Relaxed structures from a DFT study of these cases:
- an O vacancy with added 2 H near the interface of SiO2 on Si(001) (model 2)
- an O vacancy near the interface of SiO2 on Si(001) (model 2)

They can include metastable forms and reference structures, such as a clean host or a free molecule. Learned potentials proposed many of the starting structures, and made any amorphous part.

A periodic cell (H8O83Si167, charge +2), relaxed in r2SCAN:
258
Lattice="12.1738 0 0 0 12.1738 0 0.0833 -0.0539 29.9199" pbc="T T T"
H 12.107 8.164 0.059
Si 9.031 6.94 0.232
Si 6.983 10.737 0.539
Si 4.111 5.249 0.696
O 7.824 7.911 0.729
Si 0.928 0.393 0.824
O 8.598 5.55 0.942
Si 10.05 2.983 1.086
O 3.921 6.81 1.085
Si 11.145 7.734 1.087
H 3.51 1.22 1.17
Si 4.897 1.752 1.223
Si 0.014 4.063 1.204
O 2.033 11.406 1.164
Si 10.893 11.627 1.252
O 2.986 9.089 1.916
Si 7.295 8.855 1.963
Si 6.141 0.048 2.212
Si 8.733 4.566 2.239
Si 1.132 2.318 2.299
Si 4.738 3.745 2.382
Si 12.055 6.041 2.443
Si 3.555 7.645 2.429
Si 9.916 1.126 2.487
Si 10.985 9.634 2.457
Si 2.51 10.555 2.468
Si 6.741 4.255 3.538
Si 5.596 7.996 3.544
Si 7.927 0.648 3.637
Si 9.029 9.183 3.635
Si 4.36 11.492 3.623
Si 2.958 2.987 3.679
Si 1.789 6.647 3.696
Si 10.282 5.439 3.818
Si 0.619 10.207 3.834
Si 11.645 1.802 3.871
Si 6.148 6.111 4.897
Si 3.69 1.153 4.979
Si 7.321 2.465 4.992
Si 2.41 4.819 5.045
Si 9.653 7.333 5.031
Si 4.946 9.71 5.024
Si 8.502 10.986 5.023
Si 0.053 12.092 5.129
Si 10.991 3.644 5.159
Si 1.236 8.406 5.152
Si 5.503 1.821 6.346
Si 4.304 5.47 6.3
Si 1.907 0.561 6.409
Si 9.125 3.027 6.42
Si 7.869 6.693 6.404
Si 11.505 7.878 6.425
Si 3.105 9.086 6.399
Si 6.72 10.356 6.41
Si 10.347 11.535 6.409
Si 0.633 4.266 6.481
Si 6.121 0.004 7.735
Si 4.912 3.653 7.704
Si 3.702 7.258 7.73
Si 9.764 1.191 7.758
Si 1.282 2.395 7.763
Si 8.532 4.868 7.755
Si 12.175 6.086 7.806
Si 7.301 8.518 7.757
Si 10.962 9.714 7.773
Si 2.499 10.908 7.764
Si 7.948 0.584 9.102
Si 11.614 1.783 9.102
Si 3.1 3.042 9.098
Si 6.709 4.251 9.111
Si 10.34 5.467 9.141
Si 1.853 6.724 9.108
Si 5.477 7.913 9.116
Si 9.125 9.117 9.115
Si 0.646 10.334 9.102
Si 4.319 11.566 9.1
Si 7.33 2.397 10.444
Si 10.991 3.607 10.44
Si 2.488 4.882 10.431
Si 3.718 1.2 10.457
Si 6.135 6.102 10.455
Si 9.765 7.317 10.478
Si 1.263 8.538 10.496
Si 4.899 9.742 10.476
Si 8.557 10.939 10.474
Si 0.058 12.134 10.488
Si 1.92 0.56 11.825
Si 5.526 1.8 11.84
Si 9.157 2.972 11.787
Si 0.644 4.266 11.755
Si 4.301 5.504 11.802
Si 7.93 6.745 11.832
Si 11.578 7.964 11.831
Si 6.721 10.368 11.817
Si 10.402 11.503 11.838
Si 3.074 9.197 11.859
Si 1.342 2.443 13.06
Si 4.961 3.676 13.133
Si 8.552 4.841 13.055
Si 12.181 6.091 13.089
Si 3.739 7.348 13.147
Si 9.763 1.134 13.165
Si 7.393 8.606 13.205
Si 6.068 12.127 13.225
Si 11.021 9.736 13.307
Si 2.481 10.955 13.329
Si 11.703 1.769 14.339
Si 10.325 5.459 14.406
Si 1.825 6.77 14.371
Si 7.908 0.516 14.542
Si 3.135 3.06 14.461
Si 6.778 4.295 14.495
Si 5.555 8.007 14.518
Si 9.175 9.181 14.683
Si 0.653 10.36 14.735
Si 4.315 11.532 14.731
Si 11.108 3.596 15.596
Si 2.635 5.011 15.65
Si 7.463 2.45 15.771
Si 6.409 6.228 15.795
Si 9.457 7.126 15.847
Si 3.73 1.321 15.932
Si 0.067 0.16 15.961
Si 1.192 8.375 15.971
Si 4.911 9.627 16.131
Si 8.528 11.002 16.125
O 7.925 6.663 16.404
Si 9.504 2.552 16.931
Si 0.682 4.464 16.87
Si 4.271 6.089 17.006
Si 11.526 7.273 17.121
Si 10.188 0.267 17.159
Si 5.634 2.053 17.16
Si 1.865 0.933 17.327
Si 3.248 8.271 17.279
O 12.17 5.821 17.495
Si 6.792 10.05 17.576
O 5.397 3.429 17.992
O 6.051 0.941 18.248
H 9.443 3.273 18.215
H 2.255 11.969 18.198
Si 1.531 3.029 18.495
O 11.367 7.95 18.575
Si 4.343 4.455 18.674
O 3.011 8.546 18.878
O 2.976 3.631 18.979
O 10.032 10.148 18.994
Si 6.07 11.725 19.062
Si 10.563 11.646 19.322
O 8.851 7.906 19.437
Si 7.31 8.476 19.382
O 6.269 7.225 19.534
Si 10.289 8.653 19.527
H 7.984 2.844 19.566
O 4.577 11.456 19.641
O 0.545 3.037 19.771
O 12.127 11.684 19.795
O 4.962 4.988 20.067
O 7.094 11.924 20.291
Si 2.943 8.362 20.495
O 9.694 -0.003 20.574
O 10.28 2.839 20.628
H 7.117 9.323 20.584
Si 5.403 6.425 20.672
O 2.342 0.064 20.815
Si 8.679 2.948 20.848
O 1.443 7.957 20.933
O 4.058 7.281 20.983
O 10.996 8.758 20.963
Si 3.677 11.319 20.982
Si 11.823 2.781 21.091
O 3.269 9.776 21.18
Si 0.755 12.133 21.152
Si 8.265 0.14 21.332
O 8.321 4.378 21.518
O 0.126 1.35 21.672
Si 12.196 7.958 21.714
O 8.178 1.702 21.78
O 11.684 6.432 21.771
O 6.323 6.097 21.968
O 12.054 3.87 22.239
O 4.57 11.743 22.249
O 0.61 11.036 22.305
H 8.174 11.452 22.501
Si 7.2 4.872 22.585
O 6.272 3.586 22.911
Si 11.858 5.313 22.913
O 0.115 8.663 23.175
Si 12.184 10.237 23.562
O 1.012 5.712 23.725
Si 4.566 -0.005 23.805
O 4.865 1.57 23.842
O 10.662 10.748 23.792
O 7.988 5.298 23.938
O 10.615 5.385 23.926
Si 5.962 2.674 24.213
O 3.108 11.851 24.42
O 5.698 11.393 24.645
O 9.495 3.203 24.735
Si 9.341 4.82 24.709
O 8.177 10.564 24.837
O 7.249 1.914 24.853
O 6.239 8.849 24.95
O 0.906 10.503 24.891
O 5.443 6.325 24.992
Si 9.681 11.096 25.035
O 3.091 5.17 25.094
O 9.566 0.542 25.186
Si 1.502 5.364 25.207
O 5.331 3.692 25.289
Si 8.767 1.935 25.426
Si 6.677 10.348 25.368
Si 2.339 10.951 25.507
Si 4.595 5.083 25.596
O 0.805 3.954 25.652
Si 5.976 7.567 25.882
O 3.25 9.674 25.909
O 9.282 5.43 26.21
O 1.143 6.607 26.187
O 10.311 10.233 26.247
O 2.814 2.395 26.425
O 7.345 7.195 26.659
Si 1.306 2.872 26.755
O 0.367 1.53 26.873
O 2.107 11.745 26.895
O 8.738 2.22 27.019
H 3.554 2.566 27.015
O 4.841 7.912 26.984
O 6.601 10.493 27.003
O 4.621 5.195 27.215
Si 8.238 6.013 27.296
Si 3.678 8.969 27.311
O 11.964 8.488 27.527
Si 1.026 7.404 27.589
Si 11.096 9.869 27.594
Si 0.868 0.209 27.7
O 7.244 4.805 27.753
O 2.377 8.241 27.936
O 11.991 11.179 27.94
O 5.376 2.909 28.09
O 1.239 3.648 28.159
Si 5.715 4.502 28.168
O 5.452 0.277 28.276
O 4.338 10.044 28.352
Si 5.758 10.846 28.362
O 9.249 0.139 28.504
Si 8.838 1.708 28.527
O 9.064 6.622 28.554
O 0.869 6.239 28.731
O 9.953 9.767 28.772
Si 5.823 1.664 29.032
O 1.276 0.733 29.187
O 7.418 1.802 29.291
Si 1.31 4.766 29.294
O 9.842 2.626 29.407
Si 9.353 11.078 29.581
O 5.496 5.087 29.654
O 2.855 4.756 29.827

A periodic cell (H8O83Si167, charge +2), relaxed in r2SCAN:
258
Lattice="12.1738 0 0 0 12.1738 0 0.0833 -0.0539 29.9199" pbc="T T T"
H 12.107 8.165 0.06
Si 9.03 6.94 0.232
Si 6.982 10.737 0.54
Si 4.111 5.25 0.697
O 7.824 7.911 0.729
Si 0.928 0.394 0.825
O 8.598 5.55 0.942
Si 10.049 2.984 1.086
O 3.923 6.812 1.085
Si 11.145 7.734 1.087
H 3.51 1.222 1.17
Si 4.897 1.753 1.224
Si 0.014 4.063 1.204
O 2.033 11.406 1.164
Si 10.893 11.627 1.253
O 2.986 9.09 1.917
Si 7.295 8.855 1.964
Si 6.14 0.049 2.212
Si 8.733 4.567 2.239
Si 1.132 2.318 2.299
Si 4.738 3.746 2.383
Si 12.055 6.041 2.442
Si 3.555 7.646 2.43
Si 9.916 1.126 2.488
Si 10.985 9.634 2.457
Si 2.51 10.556 2.468
Si 6.741 4.255 3.538
Si 5.596 7.997 3.544
Si 7.927 0.648 3.638
Si 9.029 9.184 3.636
Si 4.36 11.493 3.624
Si 2.958 2.988 3.679
Si 1.789 6.647 3.696
Si 10.282 5.439 3.818
Si 0.619 10.208 3.834
Si 11.645 1.803 3.872
Si 6.148 6.111 4.897
Si 3.69 1.153 4.979
Si 7.321 2.465 4.992
Si 2.41 4.82 5.045
Si 9.653 7.334 5.031
Si 4.946 9.711 5.025
Si 8.502 10.987 5.023
Si 0.053 12.092 5.129
Si 10.991 3.645 5.159
Si 1.236 8.406 5.152
Si 5.503 1.822 6.347
Si 4.304 5.47 6.3
Si 1.907 0.562 6.41
Si 9.125 3.028 6.42
Si 7.869 6.694 6.404
Si 11.505 7.878 6.425
Si 3.105 9.087 6.4
Si 6.72 10.357 6.41
Si 10.347 11.536 6.41
Si 0.634 4.267 6.481
Si 6.121 0.005 7.736
Si 4.912 3.654 7.704
Si 3.702 7.259 7.731
Si 9.765 1.192 7.758
Si 1.282 2.396 7.763
Si 8.532 4.869 7.755
Si 12.175 6.087 7.806
Si 7.302 8.519 7.758
Si 10.962 9.715 7.773
Si 2.499 10.909 7.764
Si 7.948 0.585 9.102
Si 11.615 1.784 9.102
Si 3.1 3.043 9.098
Si 6.71 4.252 9.112
Si 10.34 5.468 9.142
Si 1.853 6.725 9.108
Si 5.477 7.914 9.117
Si 9.125 9.118 9.116
Si 0.646 10.335 9.102
Si 4.319 11.567 9.101
Si 7.33 2.398 10.444
Si 10.992 3.608 10.44
Si 2.489 4.883 10.431
Si 3.718 1.201 10.457
Si 6.136 6.103 10.456
Si 9.765 7.318 10.478
Si 1.264 8.539 10.496
Si 4.899 9.743 10.477
Si 8.558 10.94 10.475
Si 0.058 12.135 10.488
Si 1.921 0.561 11.825
Si 5.526 1.801 11.84
Si 9.157 2.973 11.788
Si 0.644 4.267 11.755
Si 4.301 5.505 11.802
Si 7.93 6.747 11.832
Si 11.579 7.965 11.831
Si 6.722 10.369 11.818
Si 10.402 11.504 11.838
Si 3.074 9.198 11.859
Si 1.342 2.444 13.06
Si 4.961 3.677 13.134
Si 8.552 4.842 13.056
Si 12.181 6.092 13.089
Si 3.74 7.349 13.147
Si 9.763 1.136 13.165
Si 7.393 8.607 13.206
Si 6.069 12.128 13.225
Si 11.021 9.737 13.307
Si 2.481 10.956 13.329
Si 11.704 1.77 14.339
Si 10.325 5.46 14.407
Si 1.826 6.771 14.371
Si 7.908 0.517 14.542
Si 3.135 3.061 14.461
Si 6.779 4.296 14.495
Si 5.556 8.008 14.518
Si 9.175 9.182 14.684
Si 0.653 10.361 14.736
Si 4.316 11.533 14.731
Si 11.108 3.597 15.597
Si 2.635 5.012 15.649
Si 7.463 2.45 15.771
Si 6.41 6.229 15.795
Si 9.457 7.127 15.847
Si 3.73 1.322 15.932
Si 0.067 0.161 15.961
Si 1.192 8.376 15.971
Si 4.911 9.628 16.131
Si 8.529 11.004 16.126
O 7.925 6.664 16.404
Si 9.504 2.553 16.932
Si 0.683 4.465 16.87
Si 4.271 6.09 17.006
Si 11.527 7.274 17.121
Si 10.188 0.269 17.16
Si 5.634 2.054 17.16
Si 1.866 0.934 17.327
Si 3.248 8.272 17.28
O 12.171 5.821 17.495
Si 6.792 10.051 17.576
O 5.397 3.429 17.992
O 6.05 0.941 18.248
H 9.442 3.275 18.215
H 2.256 11.97 18.198
Si 1.532 3.03 18.495
O 11.367 7.949 18.576
Si 4.344 4.456 18.673
O 3.012 8.546 18.878
O 2.976 3.632 18.98
O 10.034 10.148 18.992
Si 6.07 11.725 19.063
Si 10.563 11.647 19.323
O 8.851 7.908 19.437
Si 7.311 8.478 19.383
O 6.269 7.227 19.534
Si 10.289 8.654 19.527
H 7.984 2.841 19.568
O 4.577 11.455 19.642
O 0.546 3.038 19.771
O 12.127 11.686 19.795
O 4.963 4.989 20.066
O 7.094 11.925 20.291
Si 2.943 8.361 20.495
O 9.694 -0.005 20.575
O 10.28 2.838 20.627
H 7.117 9.325 20.585
Si 5.403 6.425 20.672
O 2.342 0.064 20.816
Si 8.679 2.947 20.849
O 1.443 7.955 20.933
O 4.059 7.281 20.984
O 10.997 8.76 20.963
Si 3.677 11.319 20.982
Si 11.823 2.781 21.09
O 3.269 9.776 21.181
Si 0.755 12.133 21.152
Si 8.265 0.14 21.332
O 8.322 4.377 21.519
O 0.127 1.352 21.672
Si 12.196 7.958 21.714
O 8.18 1.701 21.782
O 11.682 6.433 21.772
O 6.324 6.097 21.968
O 12.052 3.872 22.239
O 4.571 11.743 22.249
O 0.61 11.037 22.305
H 8.173 11.45 22.501
Si 7.2 4.871 22.585
O 6.271 3.586 22.91
Si 11.856 5.314 22.913
O 0.115 8.664 23.174
Si 12.184 10.238 23.562
O 1.011 5.713 23.725
Si 4.566 -0.005 23.805
O 4.865 1.57 23.842
O 10.66 10.747 23.792
O 7.987 5.297 23.938
O 10.614 5.386 23.927
Si 5.961 2.674 24.213
O 3.108 11.85 24.42
O 5.698 11.394 24.646
O 9.495 3.203 24.735
Si 9.34 4.82 24.709
O 8.176 10.564 24.838
O 7.248 1.915 24.854
O 0.905 10.503 24.891
O 5.442 6.326 24.992
O 6.238 8.85 24.95
Si 9.68 11.096 25.035
O 3.089 5.171 25.094
O 9.565 0.542 25.186
Si 1.501 5.365 25.207
O 5.33 3.693 25.289
Si 8.766 1.935 25.426
Si 6.677 10.348 25.369
Si 2.338 10.951 25.507
Si 4.594 5.083 25.596
O 0.803 3.955 25.653
Si 5.975 7.567 25.883
O 3.249 9.674 25.91
O 9.281 5.43 26.21
O 1.143 6.608 26.187
O 10.31 10.234 26.247
O 2.813 2.395 26.421
O 7.344 7.195 26.659
Si 1.306 2.872 26.755
O 0.366 1.531 26.874
O 2.106 11.746 26.895
O 8.738 2.22 27.019
H 3.553 2.562 27.014
O 4.84 7.912 26.984
O 6.6 10.493 27.003
O 4.619 5.194 27.215
Si 8.237 6.013 27.296
Si 3.677 8.969 27.312
O 11.963 8.488 27.527
Si 1.025 7.404 27.59
Si 11.096 9.869 27.594
Si 0.867 0.209 27.701
O 7.243 4.805 27.753
O 2.376 8.24 27.937
O 11.99 11.179 27.941
O 5.375 2.909 28.091
O 1.244 3.648 28.159
Si 5.714 4.502 28.168
O 5.45 0.277 28.277
O 4.338 10.044 28.353
Si 5.757 10.846 28.363
O 9.248 0.139 28.505
Si 8.837 1.708 28.527
O 9.063 6.622 28.554
O 0.867 6.239 28.731
O 9.952 9.767 28.772
Si 5.823 1.664 29.033
O 1.275 0.733 29.187
O 7.417 1.803 29.291
Si 1.31 4.766 29.294
O 9.841 2.626 29.407
Si 9.352 11.078 29.582
O 5.495 5.087 29.654
O 2.854 4.759 29.83

A periodic cell (H8O83Si167, charge +4), relaxed in r2SCAN:
258
Lattice="12.1738 0 0 0 12.1738 0 0.0833 -0.0539 29.9199" pbc="T T T"
H 12.082 8.13 0.065
Si 9.07 6.943 0.333
Si 7.072 10.706 0.538
Si 4.11 5.213 0.613
Si 0.948 0.387 0.845
O 7.807 7.821 0.843
O 8.665 5.476 0.889
H 3.518 1.204 1.078
Si 10.082 2.968 1.148
O 3.877 6.754 1.057
Si 4.907 1.716 1.199
Si 0.036 4.071 1.219
Si 11.17 7.735 1.154
O 2.045 11.385 1.159
Si 10.93 11.613 1.298
O 2.958 9.05 1.898
Si 7.287 8.838 2.023
Si 6.142 0.009 2.205
Si 1.137 2.311 2.315
Si 4.75 3.73 2.328
Si 8.742 4.554 2.252
Si 3.535 7.605 2.41
Si 9.914 1.1 2.517
Si 12.063 6.027 2.487
Si 10.982 9.629 2.513
Si 2.504 10.519 2.467
Si 6.729 4.249 3.531
Si 5.556 7.98 3.56
Si 4.348 11.459 3.627
Si 7.911 0.626 3.655
Si 2.972 2.983 3.668
Si 1.791 6.633 3.73
Si 9.018 9.178 3.685
Si 10.268 5.433 3.842
Si 11.644 1.789 3.895
Si 0.624 10.199 3.869
Si 6.11 6.09 4.912
Si 3.665 1.131 4.978
Si 7.281 2.449 4.998
Si 2.39 4.792 5.064
Si 9.618 7.313 5.069
Si 4.898 9.684 5.052
Si 8.461 10.974 5.065
Si 10.952 3.623 5.181
Si 1.204 8.385 5.187
Si 0.022 12.075 5.162
Si 4.266 5.445 6.33
Si 1.878 0.547 6.432
Si 5.463 1.798 6.363
Si 9.078 3.004 6.44
Si 7.823 6.669 6.433
Si 3.061 9.069 6.445
Si 6.672 10.332 6.446
Si 10.31 11.521 6.448
Si 0.597 4.241 6.499
Si 11.467 7.858 6.464
Si 4.849 3.619 7.732
Si 9.693 1.168 7.795
Si 1.218 2.366 7.791
Si 8.466 4.836 7.784
Si 12.118 6.051 7.835
Si 3.641 7.227 7.767
Si 7.236 8.488 7.796
Si 10.895 9.69 7.814
Si 2.428 10.888 7.803
Si 6.048 12.152 7.769
Si 7.874 0.557 9.145
Si 11.543 1.758 9.139
Si 3.027 3.015 9.131
Si 6.637 4.216 9.144
Si 1.784 6.693 9.145
Si 4.245 11.547 9.147
Si 10.271 5.433 9.171
Si 5.408 7.884 9.158
Si 9.056 9.093 9.162
Si 0.573 10.312 9.153
Si 3.611 1.173 10.506
Si 7.226 2.36 10.491
Si 10.898 3.571 10.484
Si 2.393 4.844 10.47
Si 6.041 6.056 10.492
Si 9.68 7.277 10.514
Si 1.171 8.499 10.537
Si 4.801 9.709 10.515
Si 8.457 10.91 10.528
Si 12.126 12.107 10.539
Si 9.052 2.937 11.835
Si 0.543 4.236 11.804
Si 4.199 5.456 11.842
Si 1.808 0.539 11.885
Si 5.414 1.771 11.898
Si 7.836 6.699 11.859
Si 11.484 7.918 11.88
Si 2.98 9.154 11.901
Si 6.614 10.337 11.872
Si 10.294 11.485 11.905
Si 1.204 2.417 13.131
Si 8.432 4.8 13.103
Si 9.621 1.111 13.245
Si 4.824 3.635 13.205
Si 12.059 6.043 13.157
Si 3.612 7.288 13.185
Si 7.264 8.545 13.232
Si 10.908 9.693 13.347
Si 5.93 12.091 13.286
Si 2.364 10.913 13.364
Si 11.552 1.778 14.427
Si 1.713 6.709 14.433
Si 2.992 3.02 14.546
Si 6.659 4.256 14.545
Si 10.189 5.411 14.478
Si 5.434 7.918 14.547
Si 7.744 0.494 14.632
Si 9.045 9.121 14.695
Si 0.544 10.32 14.772
Si 4.174 11.485 14.8
Si 10.907 3.569 15.748
Si 2.444 4.946 15.762
Si 7.263 2.433 15.88
Si 6.27 6.163 15.873
Si 9.311 7.09 15.891
Si 12.108 0.123 15.984
Si 3.544 1.267 16.024
Si 1.076 8.334 16.012
Si 4.772 9.528 16.138
Si 8.37 10.907 16.146
O 7.788 6.619 16.481
Si 0.466 4.497 17.008
Si 10.046 0.157 17.14
Si 9.303 2.446 17.061
Si 4.12 5.965 17.125
Si 11.374 7.321 17.161
Si 5.428 1.991 17.272
Si 3.137 8.187 17.315
Si 1.649 0.95 17.422
O 11.978 5.873 17.643
Si 6.653 9.876 17.59
O 6.045 0.811 18.202
O 5.023 3.202 18.289
H 2.016 11.972 18.281
H 9.19 2.997 18.446
O 11.204 8.162 18.54
Si 1.175 3.038 18.655
Si 4.033 4.354 18.864
O 2.986 8.537 18.918
Si 5.933 11.588 18.994
O 2.59 3.665 19.25
O 9.73 10.204 19.324
Si 10.395 11.685 19.334
Si 7.197 8.345 19.464
O 8.766 7.826 19.554
Si 10.152 8.687 19.626
O 4.416 11.471 19.573
O 6.251 7.018 19.711
O 12.161 2.969 19.819
O 11.946 11.701 19.853
H 8.716 5.19 20.105
O 4.693 4.913 20.256
O 6.963 11.683 20.261
O 9.536 0.319 20.458
Si 2.885 8.389 20.522
H 6.951 9.2 20.649
O 7.602 2.02 20.716
O 8.088 4.724 20.664
O 2.217 0.15 20.781
Si 5.244 6.333 20.783
O 1.391 7.955 20.945
Si 3.535 11.367 20.918
Si 8.022 0.457 20.988
O 10.929 8.71 21.034
O 4.003 7.331 21.082
Si 0.637 -0.017 21.155
O 3.159 9.827 21.192
Si 11.582 2.763 21.324
Si 8.363 3.29 21.311
O 9.936 2.975 21.499
O 12.114 1.309 21.788
O 11.68 6.422 21.821
Si 12.168 7.965 21.753
O 6.052 5.966 22.198
O 4.466 11.812 22.167
O 12.18 3.866 22.326
O 0.664 11.002 22.259
H 7.983 0.223 22.444
O 7.286 3.511 22.724
Si 11.983 5.328 22.947
O 0.149 8.673 23.218
Si 6.735 5.253 23.431
O 5.218 1.627 23.553
Si 0.131 10.26 23.568
Si 4.688 0.058 23.686
O 1.173 5.769 23.674
O 10.814 10.834 23.828
Si 6.447 2.564 23.862
O 10.794 5.409 24.036
O 8.181 5.493 24.049
O 5.754 4.074 24.35
O 5.822 11.413 24.476
O 3.307 12.103 24.513
O 5.794 6.33 24.739
O 8.305 10.744 24.743
Si 9.524 4.913 24.839
O 1.11 10.598 24.828
O 7.445 1.892 24.89
O 9.57 3.293 24.854
O 3.307 5.23 24.904
O 6.482 8.896 24.861
Si 1.684 5.38 25.135
Si 9.828 11.154 25.058
O 9.788 0.607 25.28
Si 4.795 5.117 25.345
Si 6.827 10.439 25.275
Si 8.964 1.962 25.549
O 1.063 3.938 25.539
Si 2.508 11.078 25.491
Si 6.179 7.634 25.783
O 3.431 9.788 25.828
O 1.352 6.568 26.164
O 10.353 10.193 26.24
O 9.47 5.532 26.32
O 2.984 2.554 26.509
Si 1.406 2.888 26.738
O 7.433 7.174 26.653
O 4.838 7.782 26.652
O 0.507 1.521 26.817
H 3.354 1.743 26.869
O 5.024 4.961 26.877
O 6.717 10.544 26.898
O 2.269 11.825 26.911
O 8.791 2.222 27.113
Si 3.801 8.943 27.168
Si 8.384 6.075 27.393
O 12.072 8.463 27.446
Si 1.14 7.397 27.55
Si 11.192 9.837 27.569
Si 0.957 0.207 27.696
O 7.454 4.821 27.829
O 2.499 8.256 27.814
O 12.119 11.142 27.831
O 5.673 2.835 28.044
O 1.117 3.703 28.083
Si 5.922 4.42 28.125
O 5.499 0.22 28.247
O 4.568 9.873 28.25
Si 5.908 10.806 28.322
O 9.401 0.094 28.488
Si 8.932 1.639 28.609
O 9.133 6.767 28.623
O 0.96 6.273 28.71
O 10.087 9.741 28.77
Si 5.923 1.579 29.05
O 1.29 0.731 29.191
Si 1.306 4.764 29.273
O 7.514 1.611 29.374
O 9.896 2.605 29.459
O 5.44 5.131 29.472
Si 9.461 11.039 29.594
O 2.876 4.685 29.715
